Simulation summary

Formula & Symmetry & Method & Remark & Formation energy [eV/atom] \\
\hline
KAlSTe & No. 24 & GGA-PBEsol & - & -0.96 \\
V$_9$Te$_8$ & No. 1 & BEEF-vdW & doubtful: it includes the strain energy of another functional's geometry & -0.26 \\